Calculated properties

RPBE//rev-vdW-DF2 gives the reaction MoO2(CH3)Cl* + H* → MoO2Cl* + CH4* on Mo(111) (remark: this method puts whole depositions too far uphill) a ΔE_rxn (species adsorbed separately) of -0.33 eV.
r2SCAN+rVV10//rev-vdW-DF2 gives detachment of C2H5 from surface-bound Ru(C2H5), with both C2H5 and Ru staying adsorbed, on Ru(10-15) (remark: this method puts whole depositions too far uphill) a ΔE_rxn (species adsorbed separately) of 0.13 eV.
HSE06-D3(BJ)//r2SCAN+rVV10 gives the reaction [C5H13O2Si]* + Mo(PhEt)2 → [C5H13O2Si]Mo(PhEt)* + PhEt (Mo(PhEt)2 = bis(ethylbenzene)molybdenum) at a full inhibitor layer of trimethoxy(propyl)silane (bound by Si(nPr)(OMe)3 + H* → SiC5H13O2* + CH4O; 2.8 per nm²) on amorphous SiO2 film surface with an areal OH density of 4.1/nm² (in-plane cell area 1.45 nm²) (remark: not checked against measurements; one patch of a glass that a learned potential made; the slab has a lower form) a reaction energy including product desorption, relative to the separated reactants of 1.92 eV.
r2SCAN+rVV10//rev-vdW-DF2 gives formation of cyclo[C(C)CHCHCHCH]* and H* from cyclo[C(CH)CHCHCHCH]* on the Rh(211) facet (remark: not checked against measurements; the slab's lower magnetic state isn't used) a ΔE_rxn (species adsorbed separately) of -0.46 eV.